- perovskite SrZrO3 with 1 Zn for Sr in 8 formula units, stress-free, space group Pm: r²SCAN+rVV10 (remark: not checked against measurements) maximum O displacement from the ideal position 0.83 angstrom